{"compound": "Sc2SeS", "space_group": "R-3m", "method": "r2SCAN", "shear modulus [GPa]": 51, "modulus of elasticity [GPa]": 130}
{"compound": "Sc3Ag4Zn2", "space_group": "Cccm", "method": "r²SCAN+rVV10", "ρ_calc [g cm⁻³]": 7.10, "energy above the convex hull of competing phases [meV per atom]": 95, "cohesive energy per atom [eV/atom]": 3.42, "density of states at the Fermi level [per eV per atom]": 0.55}
{"compound": "Mg3In2Se6", "space_group": "R3", "method": "strained cells' levels (r²SCAN, without spin-orbit coupling)", "conduction-band deformation potential [eV]": 0.3}
{"compound": "Ca3Pd4Ge4", "space_group": "Immm", "method": "r2SCAN", "width of the energy window where the principal components of Re ε differ in sign [eV]": 0.00, "chroma": 4, "L* colour parameter": 74.4, "a* value": 0.00, "color coordinate b*": 4, "minimum principal-axis plasma energy ħω_p,min [eV]": 2.64}
{"compound": "LiYSiO4", "space_group": "P21/c", "method": "r2SCAN", "r2SCAN-BTE κl ∥ a at 300 K [W m⁻¹ K⁻¹]": 8.06, "κph(300 K) parallel to b from the Peierls–Boltzmann equation at the r²SCAN level [W m⁻¹ K⁻¹]": 6.95, "lattice thermal conductivity κL in the c direction at 300 K from the phonon BTE with the r2SCAN functional [W m⁻¹ K⁻¹]": 5.94, "mean free path above which phonons carry half of the heat at 300 K (Boltzmann transport, r²SCAN) [nm]": 42.3, "lattice contribution to the thermal conductivity at 300 K (directional average, single isotope per element, r2SCAN + BTE) [W m⁻¹ K⁻¹]": 6.85, "τ_4ph⁻¹/τ_tot⁻¹ for heat-carrying modes (r2SCAN-BTE, T = 300 K) [%]": 4.1}
{"compound": "HfGeO3", "space_group": "R-3", "method": "derived from AMSET without the carriers' screening of phonons (r²SCAN's bands fitted to HSE06's, with spin-orbit coupling), and from the phonons' Boltzmann equation (r²SCAN+rVV10)", "p-type zT_max at 900 K with κ_lat extrapolated from 300 K": 0.071}
{"compound": "V3CAs", "space_group": "Cmcm", "method": "PBEsol", "shear modulus [GPa]": 86, "modulus of elasticity [GPa]": 226}
{"compound": "InSn2Te3", "space_group": "P-3m1", "method": "r²SCAN+rVV10", "ρ_calc [g cm⁻³]": 6.59, "energy above the convex hull of competing phases [meV per atom]": 28, "cohesive energy per atom [eV/atom]": 3.16, "density of states at the Fermi level [per eV per atom]": 0.34}
{"compound": "SrAg4Si2", "space_group": "Cmmm", "method": "r²SCAN, from the optical spectrum", "Drude plasma frequency [eV]": 5.88}
{"compound": "PbBi2Se4", "space_group": "R-3m", "method": "r²SCAN+rVV10", "shear modulus [GPa]": 22, "modulus of elasticity [GPa]": 56}
{"compound": "AgInTe2", "space_group": "I-42d", "method": "r²SCAN+rVV10", "highest principal lattice thermal conductivity (LTC) at 300 K from an r2SCAN phonon BTE calculation [W m⁻¹ K⁻¹]": 1.69}
{"compound": "vysotskite (PdS)", "method": "HSE06", "calculated Eg [eV]": 0.88, "measured": "band gap 1.6 eV"}
{"compound": "Mg2VO3", "space_group": "C2/m", "method": "r²SCAN+U", "incompressibility [GPa]": 173}
{"compound": "Sc3GaO6", "space_group": "R-3", "system": "(21-34) surface", "method": "r2SCAN", "ionization potential [eV]": 5.66}
{"compound": "In3SbS6", "space_group": "P21/m", "method": "r²SCAN+rVV10", "formation enthalpy [eV/atom]": -0.63}
{"compound": "MgNi4O8", "space_group": "R-3m", "system": "temperature: 300, grain: 1", "method": "r²SCAN+U", "r2SCAN+U BTE 4ph share of heat-carrying phonon scattering at T = 300 K [%]": 3.0, "MFP above which phonons contribute half of κL at 300 K from the Boltzmann transport equation with r²SCAN+U [nm]": 76.5}